Computed values

| compound | symmetry | functional | result |
|---|---|---|---|
| C7H13N3O3 | P21, No. 4 | r²SCAN+rVV10 shifted to the HSE06 gap | refractive index extrapolated to infinite wavelength 1.60; high-frequency relative permittivity 2.57; index of refraction at 589 nm 1.62; birefringence Δn at long wavelengths 0.072; birefringence (λ = 589 nm) 0.078; ν_d 53 |
| TlYSeS | P63mc, No. 186 | r²SCAN+rVV10 shifted to the HSE06 gap | refractive index extrapolated to infinite wavelength 2.64; high-frequency relative permittivity 6.98; index of refraction at 589 nm 2.85; birefringence Δn at long wavelengths 0.093; birefringence (λ = 589 nm) 0.112; direct optical absorption onset E_onset at 1 μm⁻¹ 3.23 eV |
| Rb3In3RuO8 | R-3m | r²SCAN shifted to the HSE06 gap | refractive index extrapolated to infinite wavelength 1.94; high-frequency relative permittivity 3.77; index of refraction at 589 nm 2.08; birefringence Δn at long wavelengths 0.155; birefringence (λ = 589 nm) 0.260; direct optical absorption onset E_onset at 1 μm⁻¹ 2.11 eV |
| MnTi3Sn2(PO4)6 | R3, No. 146 | r²SCAN+U shifted to the HSE06 gap | refractive index extrapolated to infinite wavelength 1.87; high-frequency relative permittivity 3.49; index of refraction at 589 nm 1.92; birefringence Δn at long wavelengths 0.026; birefringence (λ = 589 nm) 0.030; ν_d 18 |